DFT results

Compound; System; Functional; Remark; Result
InAs:Hg (F-43m, [Hg] = 1.1×10²¹ cm⁻³, 6.25% of the In sublattice); periodic array of neutral dopants, at the undoped r2SCAN+rVV10 lattice, no spin-orbit coupling; TASK on r²SCAN geometries; not checked against measurements; impurity scattering potential for holes (rms matrix element times cell volume) at q = 0.73 Å⁻¹ and 0.26 eV from the valence band edge 110 eV Å³
heavily doped BP (F-43m) with 1.56% substitution of B by Be ([Be] = 6.7×10²⁰ cm⁻³); periodic array of neutral dopants, at the undoped r2SCAN lattice, no spin-orbit coupling; HSE06 on r²SCAN geometries; not checked against measurements; impurity scattering potential for holes (rms matrix element times cell volume) at q = 0.60 Å⁻¹ and 0.33 eV from the valence band edge 30 eV Å³